Within SCAN, Al replacing Hf in HfS2 (hafnium sulfide) (space group I-42d, #122) (25% Al doping) is found to have a total spin moment ms of the cell of 1 μ_B and a largest local magnetic moment (spin contribution) of 0.299 μ_B.
Sr replacing La in scheelite LaNbO4 (1 out of 4) was studied in DFT (PBEsol), where its total spin moment ms of the cell equals 0.986 μ_B and its largest local magnetic moment (spin contribution) equals 0.075 μ_B.